{"formula": "HCOOH + O → HCOO + OH reaction with all species adsorbed on Mo(111)", "xc": "optB88-vdW//rev-vdW-DF2", "remark": "the same calculation in rev-vdW-DF2 missed its lab check", "activation barrier from the separately adsorbed reactants [eV]": 0.02}
{"formula": "reaction Ru(Cp)* + O* → Ru* + cyclo[CH(O)CHCHCHCH]* on Ru(10-15)", "xc": "optB88-vdW//rev-vdW-DF2", "remark": "the same calculation in rev-vdW-DF2 missed its lab check; the saddle is only one stage's, and another may be higher; the barrier may be far too high, as the path may not begin at the reactant's lowest pose; DFT didn't follow the whole path", "activation barrier from the separately adsorbed reactants [eV]": 2.34}
{"formula": "the reaction Rh(CH2CHCH2)2* + O* → Rh(CH2CHCH2)(CH2CHCH)* + OH* on Rh(211)", "xc": "r2SCAN+rVV10//rev-vdW-DF2", "remark": "the same calculation in rev-vdW-DF2 missed its lab check; the slab's lower magnetic state isn't used", "activation barrier from the separately adsorbed reactants [eV]": 1.45}